Simulation summary

According to DFT-PBEsol, CoTa [Pm-3m] (remark: not the ground state) has a net spin moment of 0.79 μ_B/atom.